Computed values

NaLi2Lu3Rh3Sb3 (Imm2) / SCAN / CBM effective mass: 0.22 m_e
Ca3V2O8 (C2/m), Mg substituting for V, 1 in 8 / optPBE-vdW / net spin magnetization integrated over the cell: 2.999 μB / maximum site-projected spin moment: 0.646 μB